formula	space group	system	functional	bulk modulus [GPa]	experiment
SnO2	I-42d	-	GAM	17	SnO2 (rutile, P42/mnm): bulk modulus = 218 GPa (K' fixed at 7)
monoclinic K2TlInSb2	Cm	-	LDA	23	-
cubic ZrCo3	Pm-3m	-	PBEsol	194	-
trigonal Pt3RhCo6	P3m1	-	MACE-MPA-0 (machine-learned potential)	223	-
hexagonal CrAs2	P6_3/mmc	-	PBEsol	111	-
orthorhombic ordered Cd0.5Hg0.5S0.5Se0.5	Ima2	-	PET-OMat-S (machine-learned potential)	47	-
hexagonal Hf2CAs	P6_3/mmc	-	HSE06	183	-
Ga6P4SbAs	C222	-	PET-OMAD-S (machine-learned potential)	71	-
orthorhombic SrSn2Te3	Immm	-	PBEsol	42	-
hexagonal VCrP	P-62m	-	MACE-MPA-0 (machine-learned potential)	204	-
tetragonal Au2AgIn	I4/mmm	-	HSE06	107	-
antiperovskite Ba3SnO	Pm-3m	-	MACE-MPA-0 (machine-learned potential)	40	-
cubic CuCl	F-43m	constrained to the CuBr lattice	PBEsol	24	unstrained CuCl (sphalerite, F-43m): bulk modulus = 39.3 GPa
tetragonal Pd2NiSn	P4/mmm	-	PET-OMat-S (machine-learned potential)	150	-
tetragonal Ca4SbSe2Cl	I4/mmm	-	HSE06	42	-
Sc3CoGa3Ge2	P-62m	-	PBEsol	108	-
trigonal HfS2	P-3m1	constrained to the HfSe2 lattice	rev-vdW-DF2	17	unstrained HfS2 (P-3m1): bulk modulus = 31.9 GPa
triclinic C16H22Br6F2P2Sn	P-1	-	SevenNet-l3i5+D3(BJ) (machine-learned potential)	11	-
monoclinic NaLiZnS2	Cm	constrained to the NaLiMnS2 lattice	PET-OMat-S (machine-learned potential)	33	-
monoclinic VMo2NbS8	P2/m	-	PET-OMAD-S (machine-learned potential)	92	-
monoclinic BAl3As2P2	Pm	-	GFN1-xTB (tight binding)	80	-
CaCo3CuB	P6/mmm	-	SevenNet-0 (machine-learned potential)	137	-
orthorhombic Cd7Cu	Fmmm	constrained to the Ag7Cu lattice	PBEsol	174	-
trigonal Ag2CeN2	P-3m1	-	PET-OMat-S (machine-learned potential)	109	-
trigonal ZrPt4Se8Te2	P3m1	-	r²SCAN+D3(BJ)	44	-
tetragonal CsSrP	P4/nmm	constrained to the CsCaP lattice	MACE-MPA-0 (machine-learned potential)	43	-
orthorhombic BeHgGe2P4	Ama2	-	PET-MAD-S 1.6 (machine-learned potential)	76	-
tetragonal Li2SrCrO4	I-42m	-	r2SCAN	90	-
trigonal AuPd2CoSn2	P3m1	-	PET-OMat-S (machine-learned potential)	123	-
orthorhombic Zr3SnN	Cmcm	constrained to the Ti3SnN lattice	PBEsol	320	-
monoclinic Hf3Si5Ge	C2	constrained to the Ti3Si5Ge lattice	r2SCAN	235	-
cubic Ti5Rh3	Im-3m	-	HSE06	188	-